First-principles data

Compound & Symmetry & Theory & Atomic volume [Å³/atom] \\
\hline
NiCuAl$_2$ intermetallic & P4/mmm, tetragonal & DFT (PBEsol) & 12.2 \\